First-principles data

EuO(NO3) (Aem2, no. 39) by r2SCAN+rVV10 -> electron mass within layers 11 m_e, electron density of states mass 8.1 m_e, effective density of conduction states at 300 K 5.8e+20 per cm³, distance to the next conduction band of its spin 0.06 eV, distance to the conduction bottom of the other spin 2.48 eV, hole mass 2.5 m_e
ordered Mg0.5Zn0.5F2 (C2/m, no. 12) by r2SCAN+rVV10 -> electron mass within layers 0.51 m_e, electron density of states mass 0.54 m_e, effective density of conduction states at 300 K 1e+19 per cm³, hole mass 3.8 m_e, hole mass within layers 2.8 m_e, hole density of states mass 8.1 m_e
C7H7AgO3S (P21/c) by r2SCAN+rVV10 -> electron mass within layers 0.96 m_e, electron density of states mass 1.4 m_e, effective density of conduction states at 300 K 4.4e+19 per cm³, distance to the next conduction band 0.14 eV, hole mass 7.5 m_e, hole mass within layers 5.0 m_e
Cu2P8Se3Br2 (Pbcm, no. 57) by r2SCAN+rVV10 -> electron mass within layers 0.88 m_e, electron density of states mass 0.82 m_e, effective density of conduction states at 300 K 1.9e+19 per cm³, distance to the next conduction band 0.01 eV, hole mass 2.7 m_e, hole mass within layers 2.1 m_e
C2H2CdIN3S (Pbcn, no. 60) by r2SCAN+rVV10 -> electron mass within layers 3.9 m_e, electron density of states mass 6.3 m_e, effective density of conduction states at 300 K 4e+20 per cm³, distance to the next conduction band 0.00 eV, hole mass 11 m_e, hole mass within layers 28 m_e
CaCe2I6 (C2/m) by r2SCAN+rVV10 -> electron mass within layers 24 m_e, electron density of states mass 21 m_e, effective density of conduction states at 300 K 2.3e+21 per cm³, distance to the next conduction band of its spin 0.00 eV, hole mass 6.3 m_e, hole mass within layers 5.1 m_e
NiTeO4 (Imma, no. 74) by r2SCAN+U+rVV10 -> electron mass within layers 0.33 m_e, electron density of states mass 0.41 m_e, effective density of conduction states at 300 K 6.5e+18 per cm³, distance to the next conduction band of its spin 0.91 eV, hole mass 2.2 m_e, hole mass within layers 1.5 m_e
C4H5ErN2O7S (P21/c, no. 14) by r2SCAN+rVV10 -> electron mass within layers 15 m_e, electron density of states mass 8.8 m_e, effective density of conduction states at 300 K 6.5e+20 per cm³, distance to the next conduction band 0.00 eV, hole mass 2.3 m_e, hole mass within layers 1.6 m_e
RuOClF (Imm2, no. 44) by r2SCAN+rVV10 -> electron mass within layers 0.37 m_e, electron density of states mass 4.1 m_e, effective density of conduction states at 300 K 2.1e+20 per cm³, distance to the next conduction band of its spin 0.00 eV, hole mass 0.67 m_e, hole mass within layers 0.45 m_e
CdMn2I6 (cadmium manganese iodide) (C2/m, no. 12) by r2SCAN+U+rVV10 -> electron mass within layers 2.4 m_e, electron density of states mass 3.5 m_e, effective density of conduction states at 300 K 1.6e+20 per cm³, distance to the next conduction band of its spin 0.07 eV, hole mass 2.1 m_e, hole mass within layers 1.6 m_e
Li2C2O2N8·4H2O (P-1, no. 2) by r2SCAN+rVV10 -> electron mass within layers 4.4 m_e, electron density of states mass 5.5 m_e, effective density of conduction states at 300 K 3.3e+20 per cm³, distance to the next conduction band 0.44 eV, hole mass 5.1 m_e, hole mass within layers 5.2 m_e
HgIF (P21/m, no. 11) by r2SCAN+rVV10 -> electron mass within layers 0.24 m_e, electron density of states mass 0.26 m_e, effective density of conduction states at 300 K 3.3e+18 per cm³, distance to the next conduction band 1.85 eV, hole mass 0.70 m_e, hole mass within layers 0.51 m_e
IrBrCl2 (C2/m, no. 12) by r2SCAN+rVV10 -> electron mass within layers 2.4 m_e, electron density of states mass 3.6 m_e, effective density of conduction states at 300 K 1.7e+20 per cm³, distance to the next conduction band 0.00 eV, hole mass 1.5 m_e, hole mass within layers 1.3 m_e
ScBr2Cl (C2/m) by r2SCAN+rVV10 -> electron mass within layers 2.2 m_e, electron density of states mass 3.8 m_e, effective density of conduction states at 300 K 1.8e+20 per cm³, distance to the next conduction band 0.00 eV, hole mass 1.3 m_e, hole mass within layers 1.5 m_e
Ni(PF6)2 (P-1, no. 2) by r2SCAN+U+rVV10 -> electron mass within layers 9.9 m_e, electron density of states mass 13 m_e, effective density of conduction states at 300 K 1.2e+21 per cm³, distance to the next conduction band of its spin 0.03 eV, distance to the conduction bottom of the other spin 2.11 eV, hole mass 17 m_e
V2O2(OH)3 (Cm) by r2SCAN+U+rVV10 -> electron mass within layers 5.4 m_e, electron density of states mass 11 m_e, effective density of conduction states at 300 K 9e+20 per cm³, distance to the next conduction band of its spin 0.12 eV, hole mass 6.7 m_e, hole mass within layers 8.8 m_e